formula & symmetry & theory & theoretical smallest direct gap [eV] & theoretical electronic band gap Eg with SOC included [eV] \\
\hline
CaAl2SiN4 & Pmn21, no. 31 & HSE06 & 4.65 & 4.54 \\